PBEsol predicts that La₃CuZrS₇ (No. 173) (+1.2% isotropic strain within the (101̄0) plane) has an electron effective mass of 0.80 m_0.

PBEsol predicts that Sr6IrO (P-31m) has a volume per atom of 38.2 Å³/atom.

r²SCAN predicts that Y6In3O2 (I4/mmm) has an a of 4.686 Å, a unit-cell edge length c of 24.66 Å, a crystal density of 5.580 g/cm3, an average nearest-neighbour interatomic distance of 2.578 Å, a shortest In–X distance (X in the first shell) of 3.141 Å and a maximum first-shell In–neighbour separation r_max of 3.794 Å.

PBEsol predicts that VMnCoPd (No. 47) (remark: doubtful) has an E_f of -0.13 eV per atom.